First-principles data

calcium difluoride (#225), vanadium dopant on a Ca site, best-case growth conditions for incorporation, μ_V = 0 eV and μ_Ca = -3.54 eV with the elemental standard states as zero
functional: r2SCAN with HSE06 band edges
remark: not checked against measurements
formation energy with Fermi level at valence band top (charge +2): -7.08 eV
formation energy with Fermi level at valence band top (charge +1): -4.85 eV
formation energy with Fermi level at valence band top (charge 0): 0.78 eV
formation energy with Fermi level at valence band top (charge -1): 9.42 eV
formation energy with Fermi level at valence band top (charge -2): 18.78 eV
formation energy with Fermi level in mid gap: -0.13 eV

CuHf4Si4 (#12), r²SCAN geometry, b < c < a setting
functional: r2SCAN + Boltzmann transport with a constant mean free path
remark: not checked against measurements
transverse orbital magnetoresistance Δρ/ρ (averaged over three axes, with field times mean free path at 100 T nm): 1.5 %
transverse orbital magnetoresistance Δρ/ρ (averaged over three axes, with field times mean free path at 1000 T nm): 45 %
longitudinal orbital magnetoresistance Δρ/ρ (averaged over three axes, with field times mean free path at 100 T nm): 0.94 %
longitudinal orbital magnetoresistance Δρ/ρ (averaged over three axes, with field times mean free path at 1000 T nm): 25 %

boron nitride (#216), Al dopant on a B site
functional: HSE06
distance from the Al atom to its nearest neighbour, N (charge 0): 1.75 Å
displacement of the Al atom from the lattice site (charge 0): 0.00 Å

SiHMe3 adsorbed on TiN(111), with a full layer of O in the places of the next N, and H on one O in three, coverage 1.08 per nm², intact
functional: r2SCAN+rVV10
remark: an idealized termination
deformation energy of the surface: 0.00 eV
deformation energy of the adsorbate: 0.04 eV
interaction energy of the deformed adsorbate and surface: -0.55 eV
nonlocal dispersion term of the adsorption energy: -0.33 eV

amorphous Al2O3 with 7.2 OH per nm², O atom (bonded to H and C, and to Al of the surface) of intact adsorbed MeOH, coverage 0.90 per nm²
functional: r2SCAN ΔSCF on r2SCAN+rVV10 geometries
remark: not checked against measurements; one small patch, and a learned potential made the glass; the surface is metastable, as it has a lower form
core-level O 1s binding-energy shift (relative to O bonded to H and C in gaseous MeOH): 0.80 eV
initial-state part of the O 1s shift (relative to O bonded to H and C in gaseous MeOH): 2.18 eV
final-state (screening) part of the O 1s shift (relative to O bonded to H and C in gaseous MeOH): -1.38 eV

amorphous form of InGaZnO4, Zn atom (with a share of the trapped electrons; neighbours O at 1.96, 1.97 and 1.97 Å; nearest metal In at 2.73 Å; 2.45 Å from the defect) at interstitial H (charge -1; as a hydroxyl; nearest metals Zn at 2.4 Å, Zn at 2.6 Å, In at 2.8 Å, In at 2.8 Å and In at 2.9 Å)
functional: r2SCAN ΔSCF
remark: not checked against measurements; a learned potential made the glass; it may ionize in a larger cell; metals trap two of the electrons, and in HSE06 such forms are almost never as stable as charge +1; without the cell's charged background, about 0.2 eV higher per unit of positive charge
core-level Zn 2p binding-energy shift (relative to its element's mean in the defect-free film): -0.65 eV

wz-CoO(0001) with 5.7 bridging OH nm⁻², as a model of the native oxide on cobalt, reaction Ru(EtCp)2 → C14H17Ru* + H* (by C-H scission, and then H2O leaves to the gas; Ru(EtCp)2 = bis(ethylcyclopentadienyl)ruthenium) at a full inhibitor layer of acetylacetone (enol) (bound by Hacac + OH* → C5H7O2* + H2O; 2.8 per nm²), less one molecule per cell,, 1.40 nm² surface unit cell
functional: r2SCAN+rVV10
remark: an unconfirmed saddle
reacting H-O distance at the transition state: 1.22 Å
reacting C-Co distance at the transition state: 2.26 Å
reacting C-H distance at the transition state: 1.42 Å
reacting O-Co distance at the transition state: 2.97 Å

Li adatom on a free-standing h-BN monolayer with a 21.8° 5-7 grain boundary with N-N bonds, landing site when arriving from above, periodic 96-atom sheet
functional: r2SCAN+rVV10
remark: the cell has a second, opposite boundary
highest filled level relative to the vacuum (on the atom's side): -2.74 eV
lowest empty level relative to the vacuum (on the atom's side): -2.40 eV

elementary step SiHF* → SiH* + F* at the Co/Si-terminated (100) surface of CoSi
functional: harmonic transition-state theory on optB88-vdW//rev-vdW-DF2
remark: the same calculation in rev-vdW-DF2 missed its lab check on barriers
log10 of the forward rate constant in s⁻¹ (200 °C): 7.2
log10 of the forward rate constant in s⁻¹ (300 °C): 8.2
log10 of the forward rate constant in s⁻¹ (400 °C): 8.9
log10 of the backward rate constant in s⁻¹ (300 °C, per site at unit coverages): 9.8

NiZnSb (F-43m)
functional: r2SCAN + spin-orbit coupling
remark: not checked against measurements
squared Drude plasma energy: 44.2 eV²

polar orthorhombic (Pca21) Hf0.5Zr0.5O2 with Ca on 3.12% of the cation sites and compensating vacancies on 1.56% of the O sites, (111) film at 0% biaxial strain, one quasi-random Zr16Hf15CaO63 cell
functional: r2SCAN+rVV10
density: 7.985 g/cm³
effective polar phonon frequency: 304 cm-1

amorphous SiO2 network, reaction Si-O + HF → Si-F + H-O of one molecule with one Si-O bond, at one 1.65 Å bond picked for a low product, with the attacked Si bonded to 4 O, and the leaving O to 2 Si at an angle of 157° to the bond, with the molecule beside it, before it reacts
functional: r2SCAN+rVV10
remark: a learned potential made the glass
Bader charge of the attacked Si: 3.27 e
Bader charge of the leaving O: -1.63 e
Bader charge of the molecule's F: -0.81 e
Bader charge of the transferred H: 0.76 e

a free-standing (110) film of 8 cation layers cut from monoclinic (P21/c) ZrO2, with 2 × (O replaced by 2 F) on each face per 39 Å² cell
functional: r2SCAN+rVV10
remark: not checked against measurements
mean cation Bader charge in cation layer 1 (counted from the surface, mean of both faces): 2.71 e
mean cation Bader charge in cation layer 2 (counted from the surface, mean of both faces): 2.70 e
mean cation Bader charge in cation layer 3 (counted from the surface, mean of both faces): 2.68 e
mean cation Bader charge in cation layer 4 (counted from the surface, mean of both faces): 2.67 e

pair of neutral Nb and Pt atoms in vacuum, b = 0 trajectory on the lowest electronic state found, as a function of relative translational energy
functional: scalar-relativistic Hartree-Fock
remark: not checked against measurements
distance of closest approach (at 300 eV): 0.959 Å
distance of closest approach (at 1000 eV): 0.725 Å
distance of closest approach (at 3000 eV): 0.530 Å

3C-carborundum, P interstitial, charge +5, defect conc. 1E20 cm-3, w/o free-carrier scattering
functional: r2SCAN + T-matrix and Boltzmann transport
remark: this method missed its lab check on dopants that give free carriers; the defect's scattering is probably a little low
mean phonon-defect scattering rate from the force-constant change alone (2 THz): 0.13 ns⁻¹
mean phonon-defect scattering rate from the force-constant change alone (3 THz): 0.78 ns⁻¹
mean phonon-defect scattering rate from the force-constant change alone (4 THz): 2.9 ns⁻¹
mean phonon-defect scattering rate from the force-constant change alone (6 THz): 24 ns⁻¹
mean phonon-defect scattering rate from the force-constant change alone (8 THz): 170 ns⁻¹
mean phonon-defect scattering rate from the force-constant change alone (12 THz): 240 ns⁻¹

vanadium disilicide (#180), (10-12)-oriented surface, outer planes as cut: VSi/V/VSi/Si at depths of 0.0/0.4/0.8/1.2 Å
functional: RPBE//rev-vdW-DF2
remark: not checked against measurements
surface energy (at mid-range chemical potentials): 2.6 J/m2

pair of neutral Zn and Se atoms in vacuum, spin-polarized (unrestricted), lowest state found
functional: scalar-relativistic r2SCAN
expectation value of S² (1.2 Å apart): 0.00
expectation value of S² (1.3 Å apart): 0.00
expectation value of S² (1.4 Å apart): 0.00
expectation value of S² (1.5 Å apart): 0.00
expectation value of S² (1.6 Å apart): 0.00
expectation value of S² (1.8 Å apart): 0.00

Zn-V co-doped wurtzite AlN with 16.7% Zn and 8.33% V on the cation sites, fully relaxed Al36Zn8V4N48 supercell, one special quasi-random structure
functional: r2SCAN+rVV10
mean Bader charge of Al: 2.50 e
mean Bader charge of Zn: 1.11 e
mean Bader charge of V: 2.00 e
mean Bader charge of N: -2.23 e

amorphous In-Ga-Zn oxide (In:Ga:Zn = 2:2:1), O atom (bonded to 1 In, 1 Ga and 1 Zn at 1.83 to 2.13 Å) (the lower in coupling of 2 such), defect-free, quenched sample 1
functional: r2SCAN with semicore states
remark: such values missed their lab check; a learned potential made the glass
quadrupole coupling C_Q of ¹⁷O: 5.32 MHz

amorphous TiO2 network, reaction Ti-O + HF → Ti-F + H-O of one molecule with one Ti-O bond, for cleavage of one 1.78 Å bond selected for a low transition-state energy, where the attacked Ti has 5 O neighbors and the departing O has 2 Ti neighbors, with an Ti–O–Ti angle of 131°
functional: PBE0-D3(BJ) on r2SCAN+rVV10 geometries
remark: barely checked against measurements; a learned potential made the glass; other bonds change too; probably about 0.2 eV too low, to judge by coupled cluster on molecules; the search is unsure in glasses with a metal; the attacked bond doesn't fully break; the energy may include a settling of the glass
transition-state energy (relative to the free gas and the empty glass): 0.00 eV

gaseous ScFCl2, name: dichlorofluoroscandium
functional: ωB97M-V without VV10//ωB97X-D3(BJ)
remark: not checked against measurements
mean static electronic polarizability: 8.83 Å³

zinc-blende gallium monophosphide, Ti interstitial
functional: HSE06
remark: a lower state may be missing; this method missed its lab check on levels
zero phonon line (electron capture at charge +2): 1.56 eV
relaxation energy (electron capture at charge +2): 0.13 eV
mean phonon energy (electron capture at charge +2): 32 meV
lower bound on the Huang Rhys factor (electron capture at charge +2): 4.0
classical barrier to nonradiative capture (electron capture at charge +2): 3.95 eV
emission peak if radiative (electron capture at charge +2): 1.43 eV

aqueous scission of the silicon–oxygen bond in Si(OH)F2-OSi(OH)3 (a molecular model for SiO2) by HF in the presence of H3O⁺, 3 additional explicit water molecules, 1 M preassociated etchant, associative pathway
functional: LC-ωPBE-D3(BJ)/SMD//B3LYP-D4
remark: this method missed its lab check; the change with temperature is unreliable
log10 of the Eyring rate per bond in s⁻¹ (80 °C, 1 mol/L of preassociated etchant): 4.3

IrH(PF3)3 adsorbed on Si-terminated IrSi(011) (axes b < a < c)
functional: rev-vdW-DF2
remark: this method missed its lab check
formation energy (against Ir(s), HF(g), PH3(g) and H2(g)): -7.72 eV